DFT results

monoclinic ZrO2 (P2_1/c), chromium at the zirconium position (Cr_Zr), charge -1, spin 3/2, about C1 symmetry / DFT-HSE06 / N↑ − N↓ summed over all Cr atoms 2.89 electrons / N↑ − N↓ summed over all O atoms 0.08 electrons / N↑ − N↓ summed over all Zr atoms 0.03 electrons
Si2N2O (Cmc21), Cr on Si's site, charge 0, spin 1, about C1 symmetry / PBEsol on HSE06 geometries / N↑ − N↓ summed over all Cr atoms 1.78 electrons / N↑ − N↓ summed over all N atoms 0.11 electrons / N↑ − N↓ summed over all O atoms 0.04 electrons / N↑ − N↓ summed over all Si atoms 0.07 electrons